Computed values

Task: estimate the PBEsol result for β-Ge3N4 in P63/m (relaxed from P63/m).
Answer: volume 12.6 Å³ per atom